Simulation summary

[DD-PBE0] O-site N dopant in amorphous InGaZnO (In/Ga/Zn = 1/3/2), O site, d(Ga–O) = 1.82, 1.88 Å and d(Zn–O) = 1.94 Å in the defect-free cell (remark: a learned potential made the glass; not checked against measurements, and a related check on crystals missed; a single hole may be bound too weakly; one site in one model): effective correlation energy U = 0.39 eV
[HSE06] Ge dangling bond backed by two Si and one Ge near the interface of SiO2 on relaxed Si0.75Ge0.25(001), Si0.75Ge0.25 side of interface 1, d = 1.4 Å (remark: one site in one model; this method failed its lab check on Si and SiC): effective correlation energy U (charge 0) = 0.63 eV
[r2SCAN] near-interface H interstitial in the m-HfO2(001)/a-SiO2 stack, 1.6 Å deep in the amorphous SiO2 measured from interface #1, number of bonds: 1 to O for charge +1 e, 1 to Si for charge -1 e (remark: one site in one model; includes a wider rearrangement of the stack; the H stays a proton, with its electrons on the stack's own atoms; the same calculation in HSE06 missed its lab check): effective correlation energy U (charge 0) = -2.27 eV
[DD-PBE0] interstitial O in amorphous In-Ga-Zn oxide (In:Ga:Zn = 3:2:1), at a site where it rests at charge 0 as a peroxide ion, with O bonded to In at 2.35 Å, In at 2.38 Å, In at 2.44 Å, and O bonded to In at 2.13 Å, In at 2.17 Å, In at 2.43 Å (remark: a learned potential made the glass; not checked against measurements, and a related check on crystals missed; a single hole may be bound too weakly; one site in one model): effective correlation energy U = -0.02 eV
[HSE06 (relaxed in HSE06)] O-site N dopant in amorphous InGaZnO (In/Ga/Zn = 3/1/1), on O site, pre-defect bond distances to Zn/In/In = 1.92/2.06/2.08 Å (remark: a learned potential made the glass; not checked against measurements, and a related check on crystals missed; one site in one model): effective correlation energy U = 0.08 eV
[HISS] N_O defect in amorphous InGaZnO4, O site, d(Ga–O) = 1.89, 1.89 Å and d(In–O) = 2.20 Å in the defect-free cell (remark: a learned potential made the glass; not checked against measurements, and a related check on crystals missed; a single hole may be bound too weakly; one site in one model): effective correlation energy U = 0.59 eV
[HISS] amorphous indium gallium zinc oxide (In:Ga:Zn = 2:1:2 in atomic ratio) with interstitial oxygen, at a site where it rests at charge 0 as a peroxide ion, with O bonded to Ga at 1.88 Å, Zn at 2.01 Å, and O bonded to In at 2.12 Å, Zn at 2.16 Å, In at 2.50 Å (remark: a learned potential made the glass; not checked against measurements, and a related check on crystals missed; a single hole may be bound too weakly; one site in one model): effective correlation energy U = -1.07 eV
[TASK] O vacancy near the interface between amorphous Al2O3 and bixbyite In2O3(001), Al2O3 on top, 2.4 Å into the bixbyite In2O3 from interface 1, at a site bonded to 4 In (remark: one site in one model; the same calculation in HSE06 missed its lab check): effective correlation energy U (charge +1) = -0.74 eV
[HISS] interstitial H near the interface of nitrided SiO2 on 4H-SiC(11-20), 6.8 Å into the 4H-SiC from interface 2, bonded to 1 C at charge +1, bonded to 4 Si at charge -1 (remark: one site in one model; the same calculation in HSE06 missed its lab check): effective correlation energy U (charge 0) = -1.26 eV
[HISS] N_O in amorphous Ga-Zn oxide (Ga:Zn = 2:1), O site, originally CN = 4 with r(Ga–O) = 1.85, 1.92 Å and r(Zn–O) = 2.20, 2.24 Å (remark: a learned potential made the glass; not checked against measurements, and a related check on crystals missed; a single hole may be bound too weakly; one site in one model; may include the glass's own relaxation): effective correlation energy U = 0.50 eV
[HSE06] N on O's site in amorphous In-Ga-Zn oxide (In:Ga:Zn = 1:2:1), at an O site originally bonded to Ga at 1.85 Å, Ga at 1.86 Å, In at 2.22 Å (remark: a learned potential made the glass; not checked against measurements, and a related check on crystals missed; a single hole may be bound too weakly; one site in one model; includes a lasting rearrangement of the glass): effective correlation energy U = 0.23 eV
[HSE06] a-Al2O3/a-InGa3Zn2O8 interface with a nearby oxygen vacancy, at a depth of 3.2 Å in amorphous Al2O3 from interface 1, 4-fold coordinated by Al (remark: one site in one model; a lower structure may be missing; this method missed its lab check): effective correlation energy U (charge +1) = -0.37 eV
[HISS] oxygen interstitial near the heterointerface of an amorphous SiO2 film on amorphous InGaZnO4, 3.2 Å into the amorphous InGaZnO4 from interface 2, bonded to 2 In + 1 O at charge +1, bonded to 3 In + 1 Zn at charge -2 (remark: one site in one model; includes a wider rearrangement of the stack; the same calculation in HSE06 missed its lab check): effective correlation energy U (charge 0) = 1.68 eV, effective correlation energy U (charge -1) = -1.71 eV
[r2SCAN] interstitial O in amorphous In-Zn oxide (In:Zn = 1:3), at a site where it rests at charge 0 as a peroxide ion, with O bonded to Zn at 1.98 Å, In at 2.18 Å, and O bonded to Zn at 1.94 Å, Zn at 2.08 Å, In at 2.27 Å (remark: a learned potential made the glass; not checked against measurements, and a related check on crystals missed; a single hole may be bound too weakly; one site in one model; includes a lasting rearrangement of the glass): effective correlation energy U = -0.19 eV
[HISS] a-Al2O3/a-In3GaZn2O8 interface with a nearby oxygen vacancy, at a depth of 1.4 Å in amorphous Al2O3 from interface 2, 3-fold coordinated by Al (remark: one site in one model; a nearby site is lower; a lower state of another sort isn't counted; includes a wider rearrangement of the stack; not converged with the cell's size; a lower structure may be missing; the same calculation in HSE06 missed its lab check): effective correlation energy U (charge +1) = -1.67 eV
[DD-PBE0] N_O in amorphous Ga-Zn oxide (Ga:Zn = 1:1), O site, d(Ga–O) = 1.83, 1.84 Å and d(Zn–O) = 1.98 Å in the defect-free cell (remark: a learned potential made the glass; not checked against measurements, and a related check on crystals missed; a single hole may be bound too weakly; one site in one model): effective correlation energy U = 1.36 eV
[HISS] a Si dangling bond (backed by two Si and one O) near the interface of Al2O3 on Si(001), 0.6 Å into the Si from interface 1, the upper (001) face of Si against Al2O3 (remark: one site in one model; the same calculation in HSE06 failed its lab check): effective correlation energy U (charge 0) = 0.62 eV
[HISS] interstitial H near the interface of Si3N4 on Si(001), 0.3 Å into the Si from interface 2, bonded to 1 N at charge +1, bonded to 1 N at charge -1 (remark: one site in one model; the H stays a proton, with its electrons on the stack's own atoms; the same calculation in HSE06 missed its lab check): effective correlation energy U (charge 0) = 0.56 eV
[HSE06 (relaxed in HSE06)] N on O's site in amorphous In-Ga-Zn oxide (In:Ga:Zn = 2:3:1), at an O site originally bonded to Ga at 1.94 Å, Ga at 2.06 Å, In at 2.23 Å, In at 2.37 Å (remark: a learned potential made the glass; not checked against measurements, and a related check on crystals missed; one site in one model): effective correlation energy U = -1.08 eV
[HISS] oxygen interstitial near the heterointerface of an amorphous Al2O3 film on amorphous InGaZn4O7, 5.4 Å deep in the amorphous Al2O3 measured from interface #2, number of bonds: 1 to O for charge +2 e, 4 to Al for charge -2 e (remark: one site in one model; the defect moves or rebonds away from this site; the same calculation in HSE06 missed its lab check): effective correlation energy U (charge +1) = -0.20 eV
[DD-PBE0] interstitial O2 molecule in a-InGaZnO of composition In:Ga:Zn = 4:2:3, at a void-edge site hosting molecular O2 (S = 1) at q = 0, neither O coordinated to a metal (remark: a learned potential made the glass; not checked against measurements, and a related check on crystals missed; one site in one model): effective correlation energy U = 0.57 eV
[HSE06 (relaxed in HSE06)] N_O in amorphous Ga-Zn oxide (Ga:Zn = 1:2), on a fourfold-coordinated O site with Zn neighbors at 1.95, 1.97, 2.00 and 2.02 Å in the defect-free host (remark: a learned potential made the glass; not checked against measurements, and a related check on crystals missed; one site in one model): effective correlation energy U = 0.66 eV
[HSE06] interstitial H atom near the interface of a SiO2 layer on Si(001), d = 7.1 Å into Si from interface 1, 2-fold Si coordination for q = +1, 1-fold for q = -1 (remark: one site in one model; its depth differs with its charge; this method missed its lab check): effective correlation energy U (charge 0) = -0.26 eV
[r2SCAN] vacant N site near the interface of Si3N4 on both polar faces of Al0.25Ga0.75N, in Al0.25Ga0.75N, 0.8 Å from interface 2 (Al0.25Ga0.75N (000-1), N face, against Si3N4), 3 Ga + 1 Si neighbours (remark: one site in one model; the same calculation in HSE06 missed its lab check): effective correlation energy U (charge +2) = -0.53 eV, effective correlation energy U (charge +1) = 2.37 eV, effective correlation energy U (charge 0) = 0.23 eV, effective correlation energy U (charge -1) = 1.12 eV
[HSE06] amorphous indium gallium zinc oxide (In:Ga:Zn = 2:1:1 in atomic ratio) with interstitial oxygen, at a site where it rests at charge 0 as a peroxide ion, with O bonded to Zn at 2.09 Å, Zn at 2.13 Å, In at 2.36 Å, and O bonded to Ga at 1.95 Å, Zn at 2.08 Å, In at 2.36 Å (remark: a learned potential made the glass; not checked against measurements, and a related check on crystals missed; a single hole may be bound too weakly; one site in one model; includes a lasting rearrangement of the glass): effective correlation energy U = -1.03 eV
[r2SCAN] hydrogen interstitial near the heterointerface of an amorphous ZrO2 film on amorphous Al2O3, 2.8 Å deep in the amorphous ZrO2 measured from interface #1, number of bonds: 1 to O for charge +1 e, 2 to Zr for charge -1 e (remark: one site in one model; the H stays a proton, with its electrons on the stack's own atoms; its depth differs with its charge; the same calculation in HSE06 missed its lab check): effective correlation energy U (charge 0) = -1.37 eV
[DD-PBE0] interstitial O in amorphous Ga2O3, at a site where it rests at charge 0 as a peroxide ion, with O bonded to Ga at 1.95 Å, Ga at 2.01 Å, and O bonded to Ga at 2.02 Å, Ga at 2.13 Å (remark: a learned potential made the glass; not checked against measurements, and a related check on crystals missed; a single hole may be bound too weakly; one site in one model): effective correlation energy U = -0.99 eV
[HISS] O_i in a-In-Ga-O (In:Ga = 3:1), site that forms a peroxide in charge state 0, with one O bonded to Ga at 2.04 Å and In at 2.14 Å and the other to In at 2.16, 2.32 and 2.40 Å (remark: a learned potential made the glass; not checked against measurements, and a related check on crystals missed; a single hole may be bound too weakly; one site in one model): effective correlation energy U = -1.13 eV
[HSE06 (relaxed in HSE06)] N_O in amorphous In-Zn oxide (In:Zn = 5:1), O site, d(Zn–O) = 1.87, 1.91 Å and d(In–O) = 2.03 Å in the defect-free cell (remark: a learned potential made the glass; not checked against measurements, and a related check on crystals missed; one site in one model): effective correlation energy U = 0.15 eV
[HSE06] interstitial O2 molecule in a-InGaZnO of composition In:Ga:Zn = 4:1:1, cavity-adjacent position occupied in the 0 charge state by spin-triplet O2, with a 2.59 Å In–O bond and the second O uncoordinated by metal (remark: a learned potential made the glass; not checked against measurements, and a related check on crystals missed; one site in one model): effective correlation energy U = 0.63 eV
[HSE06] a-HfO2/a-InGaZnO4 interface with a nearby oxygen vacancy, a-InGaZnO4 side, 6.5 Å from interface 2, local coordination 1 Ga + 1 In + 1 Zn (remark: one site in one model; a nearby site is lower; a lower state of another sort isn't counted; a lower structure may be missing; this method missed its lab check): effective correlation energy U (charge +1) = -1.07 eV
[HSE06 (relaxed in HSE06)] N on O's site in amorphous In-Ga-Zn oxide (In:Ga:Zn = 2:1:3), mean over sites (remark: a learned potential made the glass; not checked against measurements, and a related check on crystals missed): effective correlation energy U = -0.06 eV